formula	symmetry	case	theory	remark	E_f [eV]	experiment
ZrSSe	P-6m2	neutral Zr vacancy defect (Vac(Zr)) (next to 6 S), 24-atom cell, chemical potentials of the pure elements	LDA	doubtful: it includes the strain energy of another functional's geometry	6.28	-
HfZr3NbN5	Cm	neutral Zr vacancy defect (Vac(Zr)) (site 3 of 3), 30-atom cell, chemical potentials of the pure elements	PBE	doubtful: it includes the strain energy of another functional's geometry	2.41	-
H5As3O10	P-1	neutral H vacancy (site 1 of 3), 36-atom cell, from the pure elements	LDA	doubtful: it includes the strain energy of another functional's geometry	3.82	-
RuCuAl4	P4/mmm	neutral Ru-on-Cu antisite (Ru(Cu)), 24-atom cell, chemical potentials of the pure elements	optB88-vdW	doubtful: it includes the strain energy of another functional's geometry	-1.63	-
BaSnP2O8	C2/m	neutral O vacancy (site 2 of 3), 36-atom cell, from the pure elements	r2SCAN+rVV10	-	4.27	-
SiGeC2	P-4m2	neutral C vacancy defect (Vac(C)) (next to 4 Ge), 32-atom cell, chemical potentials of the pure elements	r²SCAN	-	2.78	-
HfTiN2	P4/mmm	neutral Ti-on-Hf antisite (Ti(Hf)), 32-atom cell, chemical potentials of the pure elements	PET-OMAD-S (machine-learned potential)	-	-0.04	-
GaAl11	Amm2	neutral Ga-on-Al antisite (Ga(Al)) (site 8 of 8), 36-atom supercell, Ga-rich conditions	PET-OMAD-S (machine-learned potential)	-	0.04	-
hexagonal MoTe2	-	neutral Te vacancy defect (Vac(Te)), 24-atom supercell, Mo-rich conditions	rev-vdW-DF2	-	2.49	-
CSi4	C2/m	neutral C-on-Si antisite (C(Si)) (site 2 of 4), 30-atom supercell, Si-rich conditions	MACE-MPA-0 (machine-learned potential)	-	-1.02	-
Sn2Si3C4Ge	Cm	neutral Kr interstitial (Kr(i)), 30-atom cell, chemical potentials of the pure elements	r²SCAN	-	6.76	-
GaAl3O6	R3	neutral Al vacancy defect (Vac(Al)) (site 3 of 3), 40-atom cell, chemical potentials of the pure elements	revTPSS	doubtful: it includes the strain energy of another functional's geometry	12.29	-
wurtzite SnC	P6_3mc	neutral Sn-on-C antisite (Sn(C)), 36-atom supercell, C-rich conditions	r²SCAN	doubtful: it includes the strain energy of another functional's geometry	1.33	-
trigonal Te	P3_221	neutral Te vacancy (Vac(Te)), referenced to the elemental phases, 27 atoms per supercell, biaxial ε∥ = +1% in (0001)	PBEsol+D3(BJ)	doubtful: it includes the strain energy of another functional's geometry	1.77	Te (P3121): vacancy formation energy 0.8 eV (single crystal, approximate, from quenched-in acceptor concentration attributed to vacancies, quenching)
cuprite (Cu2O)	-	neutral O self-interstitial (O(i)), 24-atom supercell, O-rich conditions	MACE-MPA-0 (machine-learned potential)	-	-0.49	-
4H-Ge	P63/mmc	neutral H interstitial, 32-atom cell, from the pure elements	PBEsol	doubtful: it includes the strain energy of another functional's geometry	0.96	-
zinc-blende SiGe	F-43m	neutral Ge self-interstitial (Ge(i)), 32-atom supercell, Ge-rich conditions	r²SCAN	-	4.06	-
Hg2PBr	R3m	neutral Hg vacancy defect (Vac(Hg)) (3-fold site), 28-atom cell, chemical potentials of the pure elements	PBE	-	1.46	-
MoWSi4	Cmmm	neutral Mo vacancy, 36-atom cell, from the pure elements	PET-OMat-S (machine-learned potential)	-	3.89	-
KRbAu2	Fm-3m	neutral Rb vacancy, 32-atom cell, from the pure elements	PBE	doubtful	2.46	-
WMo2Si6	C222	neutral W vacancy defect (Vac(W)), 36-atom cell, chemical potentials of the pure elements	r²SCAN	-	2.72	-
rock-salt NaF	Fm-3m	neutral H interstitial, 32-atom cell, F-rich	LDA	doubtful: it includes the strain energy of another functional's geometry	2.75	-
SrAl2B2O7	R32	neutral O vacancy defect (Vac(O)) (2-fold site), 36-atom cell, chemical potentials of the pure elements	MACE-MPA-0 (machine-learned potential)	-	6.06	-
Na2SiO3	Cm	neutral Si vacancy defect (Vac(Si)), 36-atom cell, chemical potentials of the pure elements	MS2	doubtful: it includes the strain energy of another functional's geometry	11.94	-